DFT results

When Cs3KCd2Pb2 (Pm) is calculated with r²SCAN, the average volume per atom is 46 Å3/atom.